Simulation summary

RuCp2 adsorbed on fluorinated monoclinic ZrO2(-111), with 18.0 F per nm², 0.75 intact molecules per nm² | rev-vdW-DF2//r²SCAN+rVV10 (remark: not checked against measurements; the surface is metastable, as it has a lower form; a bond of the surface opens) | adsorption energy (negative if bound) -0.78 eV
freestanding (110)-oriented tetragonal Hf0.5Zr0.5O2 (P42/nmc) thin film with a thickness of 7 cation layers, orientation given in the axes of a 3.6 × 3.6 × 5.2 Å cell, Hf planes alternating with Zr planes, both faces clean | HSE06 on r²SCAN+rVV10 geometries (remark: not checked against measurements; the film left that phase as it relaxed, and what it became depends on the search) | excess energy per surface area (mean of both faces, relative to the crystal) 1.111 J/m² | energy relative to the bulk monoclinic (P21/c) phase 384.5 meV per cation | magnitude of the difference between its faces' vacuum levels 0.11 eV
aqueous SiH(SiH3)2-H + OH⁻ reaction (Si-H cleavage, Si cluster model), 1 M etchant, 2 more waters treated explicitly, associative channel | LC-ωPBE-D3(BJ)/SMD//B3LYP-D4 (remark: this method missed its lab check; the change with temperature is unreliable; rough, as its top isn't a saddle) | log10 of the Eyring rate per bond in s⁻¹ (80 °C, 1 mol/L of etchant) 1.2
elementary step *SiCl2I → *SiCl2 + *I on the Si/Ti-terminated (131) facet of TiSi2 (C54 structure, a < b < c) | r²SCAN+rVV10//rev-vdW-DF2 (remark: not checked against measurements) | reaction energy (each species adsorbed separately) -1.18 eV
hydroxylated monoclinic HfO2(-111) surface (2.3 terminal OH/nm², 2.3 bridging OH/nm²), surface O atom (bonded to Mo of the adsorbate; accepting an H bond from O; 0.8 Å above the adsorbate-free surface's top heavy atom) beside the adsorbed product of the step O-H* + MoCl5 → O-MoCl4* + HCl, surface coverage 0.76 nm⁻² | HSE06 ΔSCF on r²SCAN+rVV10 geometries (remark: its lab check passed, but had no case like this; the product may have lower forms) | core-level O 1s binding energy (from the vacuum level of the adsorbate-free surface, calibrated to one measured line) 536.45 eV | core-level O 1s binding-energy shift (relative to the substrate's own line) 1.26 eV
nitrogen-on-oxygen substitutional defect in amorphous indium-gallium-zinc oxide (In:Ga:Zn molar ratio of 5:1:6), net charge 0, bond distances: N-Ga 1.89 Å, N-In 2.10/2.19 Å | r²SCAN (remark: a learned potential made the glass) | Bader charge of that N -1.15 e
non-resonant production of the S⁺/F⁻ ion pair by electron impact on gaseous SF | B2GP-PLYP-D3(BJ)//ωB97X-D3(BJ) (remark: not checked against measurements) | thermochemical threshold energy at 0 K 10.44 eV
a Si dangling bond (backed by two Si and one O) with B in place of the Si near the interface of HfO2/SiO2 on Si(001), 0.6 Å into the Si from interface 1, the upper (001) face of Si against SiO2 | HSE (remark: one site in one model; its depth differs with its charge; this method missed its lab check) | isotropic Si-29 hyperfine coupling of the atom with the most spin (charge state +1) -214.5 MHz
amorphous SiO2 with one OH group to six Si (modelled as Si36O75H6), reaction Si-OH + H2O → Si-OH + H2O of one molecule with one Si-OH bond, at one 1.62 Å bond picked as typical, with the attacked Si bonded to 4 O, and the leaving O to 1 H and 1 Si at an angle of 118° to the bond | rev-vdW-DF2 on r²SCAN+rVV10 geometries (remark: not checked against measurements; the glass is a bond-switching model) | energy of the molecule beside the bond before it reacts (relative to the free gas and the empty glass) -0.45 eV
Si–O bond cleavage in SiF3-OSi(OH)3 (SiO2 cluster model) by HF with HCl in aqueous solution, 3 additional explicit water molecules, 1 M preassociated etchant, associative pathway | r²SCAN-D4/SMD//B3LYP-D4 (remark: this method missed its lab check; the change with temperature is unreliable) | log10 of the Eyring rate per bond in s⁻¹ (80 °C, 1 mol/L of preassociated etchant) 7.2
SiBr4 adsorbed on Si-terminated TaSi2(10-12) | optB88-vdW//rev-vdW-DF2 (remark: the same calculation in rev-vdW-DF2 missed its lab check on binding energies) | harmonic free energy of adsorption at 10 Pa (200 °C) 0.64 eV | harmonic free energy of adsorption at 10 Pa (300 °C) 0.89 eV | harmonic free energy of adsorption at 10 Pa (400 °C) 1.14 eV
hafnium diantimonide [P4/nmm], r2SCAN-relaxed structure | LAK + Boltzmann transport with a constant mean free path (remark: the same calculation in r2SCAN missed its lab check; may not be converged; so anisotropic that a polycrystal's value can lie far from the mean) | apparent carrier density from the size of the mean Hall coefficient at 295 K 1.60 ×10²² cm⁻³ | Hall mobility at 295 K per nm of mean free path 2.03 cm²/(V s)
CH3CCH2 on the Al-terminated (001) surface of θ-phase CuAl2 | rev-vdW-DF2 | net Bader charge on the adsorbate -1.98 e | work function change on adsorption (one adsorbate per 1.46 nm²) 0.05 eV | highest harmonic wavenumber of the adsorbate 2935 cm-1
In-Ga-Zn oxide (amorphous, 1:2:1 metal atomic ratio), O atom (of a hydroxyl; neighbours Ga at 1.87 Å (which has 4 O), Zn at 1.98 Å (4 O); H at 0.987 Å; 0.99 Å from the defect) at interstitial H (charge +1; as a hydroxyl; nearest metals Zn at 2.4 Å, Ga at 2.4 Å, In at 2.4 Å, Ga at 2.8 Å and In at 2.8 Å) | r²SCAN (remark: such values missed their lab check; a learned potential made the glass) | quadrupole coupling C_Q of ¹⁷O -4.88 MHz | field-gradient asymmetry η 0.74
the gas-phase dissociation SnF3Cl⁺ → SnF3 + Cl⁺ | ωB97M-V//ωB97X-D3(BJ) (remark: not checked against measurements) | dissociation energy at 0 K 4.08 eV
β-trisilicon tetranitride, point defect Sb_N, q = 0, 3-fold coordinated N site, host N–Si bond lengths 1.73–1.74 Å | r²SCAN (remark: such values missed their lab check) | initial-state N 1s binding-energy shift from the perfect crystal (one atom 4.7 Å from the defect's centre) 0.48 eV